Calculated properties

With HSEsol, we obtain for a (010) slab of aluminum orthoniobate in C2/c, no. 15 (10.1 Å thick layer) a computed minimum direct band gap of 4.532 eV.